First-principles data

Ti9C4O2 (#165) / DFT-r2SCAN / net moment: 0.05 μB/atom
V5Mn6Ge (#65) / DFT-r2SCAN / net moment: 0.42 μB/atom
ZrTi2Zn9 (#166) / DFT-r2SCAN / net moment: 0.00 μB/atom
MnAgZn3 (#63) / DFT-r2SCAN / net moment: 0.00 μB/atom
TlCuRhBr6 (#5) / r²SCAN+rVV10 / net moment: 0.00 μB/atom
La5Si3O (#140) / DFT-r2SCAN / net moment: 0.11 μB/atom
CaMnSi (#129) / DFT-r2SCAN / net moment: 0.00 μB/atom
K2CaPaS4 (#10) / r²SCAN+rVV10 / net moment: 0.00 μB/atom